Computed values

Formula & Space group & Theory & Energy difference between the n-type and p-type doping limits [eV] \\
\hline
GaCdSbTe & R3m & derived from HSE06, and from the study of doping limits (r2SCAN+rVV10, against HSE06's band edges) & 1.10 \\
Sn2Cu2Ca3P4 & P-3m1 & derived from HSE06, and from the study of doping limits (r2SCAN+rVV10, against HSE06's band edges) & 1.27 \\
AlIn2N3 & Cmc21 & derived from HSE06, and from the study of doping limits (r2SCAN+rVV10, against HSE06's band edges) & 3.66 \\
luzonite-type GaIn3As4 & P-43m & derived from HSE06, and from the study of doping limits (r2SCAN+rVV10, against HSE06's band edges) & 2.13 \\
CuMg2GaS4 & I-42m & derived from HSE06, and from the study of doping limits (r2SCAN+rVV10, against HSE06's band edges) & 1.31 \\
GaN & - & derived from HSE06, and from the study of doping limits (r2SCAN, against HSE06's band edges) & 4.26 \\
Sb4Te3S3 & Cm & derived from HSE06, and from the study of doping limits (r2SCAN+rVV10, against HSE06's band edges) & 0.61 \\
SbAs3Te6 & P21/m & derived from HSE06, and from the study of doping limits (r2SCAN+rVV10, against HSE06's band edges) & 0.48 \\
BeZn3S4 & I-42m & derived from HSE06, and from the study of doping limits (r2SCAN, against HSE06's band edges) & 3.49 \\
spinel MgLu2Se4 & - & derived from HSE06, and from the study of doping limits (r2SCAN+rVV10, against HSE06's band edges) & 2.77 \\
Cd2OS & I-42d & derived from HSE06, and from the study of doping limits (r2SCAN, against HSE06's band edges) & 2.62 \\
beta-MoSi2 & P6222 & derived from HSE06, and from the study of doping limits (r2SCAN, against HSE06's band edges) & 2.04 \\
Cu2GeSeS2 & Cc & derived from HSE06, and from the study of doping limits (r2SCAN+rVV10, against HSE06's band edges) & 1.33 \\
ScZn2SbO6 & R3 & derived from HSE06, and from the study of doping limits (r2SCAN, against HSE06's band edges) & 1.34 \\
CsSmCdTe3 & Cmcm & derived from HSE06, and from the study of doping limits (r2SCAN+rVV10, against HSE06's band edges) & 1.95 \\
SnIn2O5 & Pnma & derived from HSE06, and from the study of doping limits (r2SCAN, against HSE06's band edges) & 1.49 \\